## gamma''-NbNi₃, +2% uniaxial strain along [001], other dimensions held
DFT-PBEsol results
lowest optical phonon at the zone centre (negative if imaginary): 169.8 cm⁻¹

## Sr₂CP₂BrI [Cm]
DFT-PBEsol results
electron effective mass: 1.72 electron masses

## NaIrSe₂ [R3m]
M11 results
theoretical smallest direct gap: 6.104 eV

## Mg4SnGeO8 [F-43m]
DFT-PBEsol results
static dielectric constant: 9